crystal	system	method	remark	quadrupole coupling C_Q of ⁷¹Ga [MHz]
amorphous InGaZnO4 (cooled at 3 K/ps)	Ga atom (bonded to 5 O; 2.96 Å from the defect) at an O vacancy (charge +2; the missing O was bonded to 3 In; nearest metals In at 1.9 Å, In at 2.3 Å, In at 2.3 Å, Ga at 3.0 Å and Ga at 3.5 Å)	LAK on r2SCAN geometries	such values missed their lab check; a learned potential made the glass	10.6